bare (0001) face of ruthenium, reaction C6H17N2Si* → CH2* + C5H15N2Si* at a full inhibitor layer of bis(dimethylamino)dimethylsilane (bound by SiMe2(NMe2)2 → SiC6H17N2* + ½ H2; 1.9 per nm²), simulation cell cross-section 1.57 nm² / rev-vdW-DF2//r2SCAN+rVV10 (remark: r2SCAN+rVV10 missed its lab check on layers' densities and losses) / activation barrier: 0.22 eV
bare TiN(100), reaction [CH3O3S]* + MoO2Cl2 → Cl* + [CH3O3S]MoO2Cl* at a full inhibitor layer of methanesulfonic acid (bound by MeSO3H → CH3SO3* + ½ H2; 5.6 per nm²), 1.78 nm² cell / r2SCAN+rVV10 (remark: not checked against measurements; from a constrained structure, not a true saddle; its electronic state is in doubt) / activation barrier (from the adsorbed state): 4.42 eV
Si0.5Ge0.5(100)-(2×1), with one H on each dimer atom, reaction Ge-H* + RuO4 → Ge-(RuO4·H)*, 1.22 nm² cell / rev-vdW-DF2//r2SCAN+rVV10 (remark: r2SCAN+rVV10 missed its lab check on barriers; a lower, reacted state exists; one random arrangement of the alloy) / activation barrier (from the adsorbed state): 0.06 eV
model Ru native oxide: disordered RuO2 overlayer on Ru(0001), 3.8 OH per nm², reaction O-H* + HfCpCl3 → O-Hf(C5H5)Cl2* + HCl (HfCpCl3 = trichloro(cyclopentadienyl)hafnium), simulation cell cross-section 1.57 nm² / optB88-vdW//r2SCAN+rVV10 (remark: r2SCAN+rVV10 missed its lab check on barriers; a higher saddle may lie on the way; a structure isn't fully relaxed; includes a change of the surface's moments; its electronic state is in doubt; one patch of a glass that a learned potential made; other bonds change too) / activation barrier (from the adsorbed state): 1.48 eV
wurtzite CoO(0001) with 5.7 bridging OH per nm² (a model of cobalt's native oxide), reaction C6H11* + H2O → C6H12O + H* at a full inhibitor layer of 3-hexyne (bound by hexyne + H* → C6H11*; 2.8 per nm²), 1.40 nm² cell / rev-vdW-DF2//r2SCAN+rVV10 (remark: r2SCAN+rVV10 missed its lab check on layers' densities and losses; a higher saddle may lie on the way; a lower path may exist; includes a rearrangement of the surface; this method nearly closes the oxide's gap) / activation barrier (from the adsorbed state): 1.93 eV
OH-terminated amorphous InGaZnO4 (6.9 OH nm⁻²), reaction O-H* + Hf(MeCp)2Me(OMe) → O-Hf(MeCp)2(OMe)* + CH4 (Hf(MeCp)2Me(OMe) = methoxo(methyl)bis(methylcyclopentadienyl)hafnium), simulation cell cross-section 1.16 nm² / rev-vdW-DF2//r2SCAN+rVV10 (remark: r2SCAN+rVV10 missed its lab check on barriers; one patch of a glass that a learned potential made; the slab has a lower form) / activation barrier (from the adsorbed state): 0.58 eV / transition-state energy (relative to the separated reactants): -0.78 eV
amorphous HfO2 with 6.7 OH per nm², reaction C2H5S* + H2O → EtSH + OH* at a full inhibitor layer of ethanethiol (bound by EtSH + OH* → C2H5S* + H2O; 3.3 per nm²), 1.19 nm² cell / rev-vdW-DF2//r2SCAN+rVV10 (remark: r2SCAN+rVV10 missed its lab check on layers' densities and losses; one patch of a glass that a learned potential made; the reference surface relaxed to a lower form; the saddle may be that of another motion) / activation barrier (from the adsorbed state): 0.64 eV / transition-state energy (relative to the separated reactants): 0.07 eV
Si(100)-(2×1), with one NH2 and one H on each dimer, and every NH2 on the same side of the row, reaction N-H* + RuCp2 → N-Ru(C5H5)* + CpH (RuCp2 = bis(cyclopentadienyl)ruthenium), 1.18 nm² cell / HSE06-D3(BJ)//r2SCAN+rVV10 (remark: r2SCAN+rVV10 missed its lab check on barriers; a higher saddle may lie on the way) / activation barrier (from the adsorbed state): 2.49 eV / transition-state energy (relative to the separated reactants): 1.77 eV
amorphous WO3 with 4.1 OH per nm² (a model of tungsten's native oxide), carrying the product of O-H* + Ru(EtCp)(dmpd) → O-Ru(EtCp)* + Hdmpd, reaction Ru(EtCp)* + H2 → RuH* + EtCpH, simulation cell cross-section 1.46 nm² / HSE06-D3(BJ)//r2SCAN+rVV10 (remark: not checked against measurements; a lower path may exist; one patch of a glass that a learned potential made; the precursor's own reaction is doubtful) / activation barrier (from the adsorbed state): 1.27 eV / transition-state energy (relative to the separated reactants): 0.80 eV
β-Si3N4(0001) with 6.0 OH and 6.0 NH per nm², carrying the product of O-H* + Mo(MeCp)(CO)2(NO) → O-Mo(CO)2(NO)* + MeCpH, reaction Mo(CO)2(NO)* + H2 → Mo(CO)(NO)(H2)* + CO, simulation cell cross-section 1.50 nm² / HSE06-D3(BJ)//r2SCAN+rVV10 (remark: not checked against measurements; a higher saddle may lie on the way; the precursor's own reaction is doubtful; the saddle may be that of another motion; the slab has a lower form) / activation barrier (from the adsorbed state): 1.21 eV / transition-state energy (relative to the separated reactants): 0.94 eV
AlN(0001), with NH2 on three in four of the top Al atoms and NH3 on the rest, carrying the product of N-H* + MoCp2H2 → N-MoH2(C5H5)* + CpH, reaction MoH2(C5H5)* + H2 → MoH3* + CpH, simulation cell cross-section 1.00 nm² / HSE06-D3(BJ)//r2SCAN+rVV10 (remark: not checked against measurements; a higher saddle may lie on the way; a spin crossing wasn't calculated; the polar slab has an unscreened field; the precursor's own reaction is doubtful) / activation barrier (from the adsorbed state): 1.34 eV / transition-state energy (relative to the separated reactants): 1.24 eV
Si-CH3-terminated amorphous SiO2 (4.1 groups per nm²), reaction RuCp2 → Ru(C5H5)* + C5H5* (opening one of the surface's Si-O bonds; RuCp2 = bis(cyclopentadienyl)ruthenium), simulation cell cross-section 1.45 nm² / optB88-vdW//r2SCAN+rVV10 (remark: r2SCAN+rVV10 missed its lab check on barriers; may include the release of crowding strain; one patch of a glass that a learned potential made; the saddle may be that of another motion; the slab may have a lower form) / activation barrier (from the adsorbed state): 4.32 eV / transition-state energy (relative to the separated reactants): 3.64 eV